Simulation summary

[G0W0@ωB97X-D3(BJ)//ωB97X-D3(BJ)] gaseous SnMe2(NMe2), name: (dimethylamido)dimethyltin (remark: not checked against measurements): vertical ionization energy from occupied level 1 (counted from the HOMO, degenerate levels as one) = 7.0 eV, vertical ionization energy from occupied level 2 (counted from the HOMO, degenerate levels as one) = 8.0 eV, vertical ionization energy from occupied level 3 (counted from the HOMO, degenerate levels as one) = 8.9 eV, vertical ionization energy from occupied level 4 (counted from the HOMO, degenerate levels as one) = 9.9 eV, vertical ionization energy from occupied level 5 (counted from the HOMO, degenerate levels as one) = 10.3 eV, vertical ionization energy from occupied level 6 (counted from the HOMO, degenerate levels as one) = 10.7 eV
[G0W0@ωB97X-D3(BJ)//ωB97X-D3(BJ)] gaseous VCl3(NHtBu), name: (tert-butylamido)trichlorovanadium (remark: not checked against measurements): vertical ionization energy from occupied level 1 (counted from the HOMO, degenerate levels as one) = 9.2 eV, vertical ionization energy from occupied level 2 (counted from the HOMO, degenerate levels as one) = 10.1 eV, vertical ionization energy from occupied level 3 (counted from the HOMO, degenerate levels as one) = 11.2 eV, vertical ionization energy from occupied level 4 (counted from the HOMO, degenerate levels as one) = 11.6 eV, vertical ionization energy from occupied level 5 (counted from the HOMO, degenerate levels as one) = 12.0 eV, vertical ionization energy from occupied level 6 (counted from the HOMO, degenerate levels as one) = 12.1 eV
[G0W0@ωB97X-D3(BJ)//ωB97X-D3(BJ)] gaseous WBr3, name: tungsten tribromide (remark: not checked against measurements): vertical ionization energy from occupied level 1 (counted from the HOMO, degenerate levels as one) = 8.3 eV, vertical ionization energy from occupied level 2 (counted from the HOMO, degenerate levels as one) = 9.4 eV, vertical ionization energy from occupied level 3 (counted from the HOMO, degenerate levels as one) = 11.0 eV, vertical ionization energy from occupied level 4 (counted from the HOMO, degenerate levels as one) = 11.4 eV, vertical ionization energy from occupied level 5 (counted from the HOMO, degenerate levels as one) = 11.7 eV, vertical ionization energy from occupied level 6 (counted from the HOMO, degenerate levels as one) = 12.2 eV
[G0W0@ωB97X-D3(BJ)//ωB97X-D3(BJ)] gaseous FeCpH(CO), name: carbonyl(cyclopentadienyl)hydridoiron (remark: not checked against measurements): vertical ionization energy from occupied level 1 (counted from the HOMO, degenerate levels as one) = 8.0 eV, vertical ionization energy from occupied level 2 (counted from the HOMO, degenerate levels as one) = 8.0 eV, vertical ionization energy from occupied level 3 (counted from the HOMO, degenerate levels as one) = 8.2 eV, vertical ionization energy from occupied level 4 (counted from the HOMO, degenerate levels as one) = 9.3 eV, vertical ionization energy from occupied level 5 (counted from the HOMO, degenerate levels as one) = 9.3 eV, vertical ionization energy from occupied level 6 (counted from the HOMO, degenerate levels as one) = 9.5 eV
[G0W0@ωB97X-D3(BJ)//ωB97X-D3(BJ)] gaseous CrO2(OH), name: hydroxodioxochromium (remark: not checked against measurements): vertical ionization energy from occupied level 1 (counted from the HOMO, degenerate levels as one) = 10.8 eV, vertical ionization energy from occupied level 2 (counted from the HOMO, degenerate levels as one) = 11.9 eV, vertical ionization energy from occupied level 3 (counted from the HOMO, degenerate levels as one) = 12.8 eV, vertical ionization energy from occupied level 4 (counted from the HOMO, degenerate levels as one) = 12.8 eV, vertical ionization energy from occupied level 5 (counted from the HOMO, degenerate levels as one) = 13.7 eV, vertical ionization energy from occupied level 6 (counted from the HOMO, degenerate levels as one) = 14.1 eV
[G0W0@ωB97X-D3(BJ)//ωB97X-D3(BJ)] gaseous AsH(tBu), name: (tert-butyl)hydridoarsenic (remark: not checked against measurements): vertical ionization energy from occupied level 1 (counted from the HOMO, degenerate levels as one) = 8.5 eV, vertical ionization energy from occupied level 2 (counted from the HOMO, degenerate levels as one) = 9.4 eV, vertical ionization energy from occupied level 3 (counted from the HOMO, degenerate levels as one) = 9.7 eV, vertical ionization energy from occupied level 4 (counted from the HOMO, degenerate levels as one) = 11.2 eV, vertical ionization energy from occupied level 5 (counted from the HOMO, degenerate levels as one) = 11.4 eV, vertical ionization energy from occupied level 6 (counted from the HOMO, degenerate levels as one) = 12.1 eV
[G0W0@ωB97X-D3(BJ)//ωB97X-D3(BJ)] gaseous VH(vinyl)3, name: hydridotrivinylvanadium (remark: not checked against measurements): vertical ionization energy from occupied level 1 (counted from the HOMO, degenerate levels as one) = 7.5 eV, vertical ionization energy from occupied level 2 (counted from the HOMO, degenerate levels as one) = 9.4 eV, vertical ionization energy from occupied level 3 (counted from the HOMO, degenerate levels as one) = 9.5 eV, vertical ionization energy from occupied level 4 (counted from the HOMO, degenerate levels as one) = 9.6 eV, vertical ionization energy from occupied level 5 (counted from the HOMO, degenerate levels as one) = 9.8 eV, vertical ionization energy from occupied level 6 (counted from the HOMO, degenerate levels as one) = 10.1 eV
[G0W0@ωB97X-D3(BJ)//ωB97X-D3(BJ)] gaseous SiH3Me, name: methylsilane: vertical ionization energy from occupied level 1 (counted from the HOMO, degenerate levels as one) = 11.9 eV, vertical ionization energy from occupied level 2 (counted from the HOMO, degenerate levels as one) = 12.4 eV, vertical ionization energy from occupied level 3 (counted from the HOMO, degenerate levels as one) = 14.7 eV, vertical ionization energy from occupied level 4 (counted from the HOMO, degenerate levels as one) = 17.7 eV
[G0W0@ωB97X-D3(BJ)//ωB97X-D3(BJ)] gaseous SFCl, name: chlorofluorosulfur: vertical ionization energy from occupied level 1 (counted from the HOMO, degenerate levels as one) = 9.9 eV, vertical ionization energy from occupied level 2 (counted from the HOMO, degenerate levels as one) = 13.0 eV, vertical ionization energy from occupied level 3 (counted from the HOMO, degenerate levels as one) = 13.6 eV, vertical ionization energy from occupied level 4 (counted from the HOMO, degenerate levels as one) = 14.0 eV, vertical ionization energy from occupied level 5 (counted from the HOMO, degenerate levels as one) = 17.0 eV, vertical ionization energy from occupied level 6 (counted from the HOMO, degenerate levels as one) = 17.1 eV
[G0W0@ωB97X-D3(BJ)//ωB97X-D3(BJ)] gaseous GaClI, name: chloroiodogallium (remark: not checked against measurements): vertical ionization energy from occupied level 1 (counted from the HOMO, degenerate levels as one) = 8.8 eV, vertical ionization energy from occupied level 2 (counted from the HOMO, degenerate levels as one) = 10.2 eV, vertical ionization energy from occupied level 3 (counted from the HOMO, degenerate levels as one) = 10.4 eV, vertical ionization energy from occupied level 4 (counted from the HOMO, degenerate levels as one) = 11.6 eV, vertical ionization energy from occupied level 5 (counted from the HOMO, degenerate levels as one) = 12.0 eV, vertical ionization energy from occupied level 6 (counted from the HOMO, degenerate levels as one) = 12.5 eV
[G0W0@ωB97X-D3(BJ)//ωB97X-D3(BJ)] gaseous Ge2H6, name: digermane: vertical ionization energy from occupied level 1 (counted from the HOMO, degenerate levels as one) = 10.5 eV, vertical ionization energy from occupied level 2 (counted from the HOMO, degenerate levels as one) = 12.0 eV, vertical ionization energy from occupied level 3 (counted from the HOMO, degenerate levels as one) = 12.7 eV, vertical ionization energy from occupied level 4 (counted from the HOMO, degenerate levels as one) = 17.5 eV, vertical ionization energy from occupied level 5 (counted from the HOMO, degenerate levels as one) = 19.3 eV
[G0W0@ωB97X-D3(BJ)//ωB97X-D3(BJ)] gaseous Sn(NMe2)2, name: bis(dimethylamido)tin: vertical ionization energy from occupied level 1 (counted from the HOMO, degenerate levels as one) = 7.7 eV
[G0W0@ωB97X-D3(BJ)//ωB97X-D3(BJ)] gaseous PdI, name: palladium monoiodide (remark: not checked against measurements): vertical ionization energy from occupied level 1 (counted from the HOMO, degenerate levels as one) = 8.8 eV, vertical ionization energy from occupied level 2 (counted from the HOMO, degenerate levels as one) = 9.5 eV, vertical ionization energy from occupied level 3 (counted from the HOMO, degenerate levels as one) = 10.2 eV, vertical ionization energy from occupied level 4 (counted from the HOMO, degenerate levels as one) = 10.7 eV, vertical ionization energy from occupied level 5 (counted from the HOMO, degenerate levels as one) = 10.8 eV, vertical ionization energy from occupied level 6 (counted from the HOMO, degenerate levels as one) = 11.2 eV
[G0W0@ωB97X-D3(BJ)//ωB97X-D3(BJ)] gaseous HfI2, name: hafnium diiodide (remark: not checked against measurements; spin-contaminated): vertical ionization energy from occupied level 1 (counted from the HOMO, degenerate levels as one) = 7.6 eV, vertical ionization energy from occupied level 2 (counted from the HOMO, degenerate levels as one) = 10.2 eV, vertical ionization energy from occupied level 3 (counted from the HOMO, degenerate levels as one) = 10.5 eV, vertical ionization energy from occupied level 4 (counted from the HOMO, degenerate levels as one) = 10.5 eV, vertical ionization energy from occupied level 5 (counted from the HOMO, degenerate levels as one) = 12.2 eV, vertical ionization energy from occupied level 6 (counted from the HOMO, degenerate levels as one) = 20.9 eV
[G0W0@ωB97X-D3(BJ)//ωB97X-D3(BJ)] gaseous MeOCH2CH2OMe, name: 1,2-dimethoxyethane: vertical ionization energy from occupied level 1 (counted from the HOMO, degenerate levels as one) = 10.2 eV, vertical ionization energy from occupied level 2 (counted from the HOMO, degenerate levels as one) = 10.4 eV, vertical ionization energy from occupied level 3 (counted from the HOMO, degenerate levels as one) = 11.9 eV, vertical ionization energy from occupied level 4 (counted from the HOMO, degenerate levels as one) = 12.2 eV, vertical ionization energy from occupied level 5 (counted from the HOMO, degenerate levels as one) = 13.0 eV, vertical ionization energy from occupied level 6 (counted from the HOMO, degenerate levels as one) = 13.2 eV
[G0W0@ωB97X-D3(BJ)//ωB97X-D3(BJ)] gaseous HfPhCl3, name: trichloro(phenyl)hafnium (remark: not checked against measurements): vertical ionization energy from occupied level 1 (counted from the HOMO, degenerate levels as one) = 9.5 eV, vertical ionization energy from occupied level 2 (counted from the HOMO, degenerate levels as one) = 10.3 eV, vertical ionization energy from occupied level 3 (counted from the HOMO, degenerate levels as one) = 11.8 eV, vertical ionization energy from occupied level 4 (counted from the HOMO, degenerate levels as one) = 12.1 eV, vertical ionization energy from occupied level 5 (counted from the HOMO, degenerate levels as one) = 12.4 eV, vertical ionization energy from occupied level 6 (counted from the HOMO, degenerate levels as one) = 12.6 eV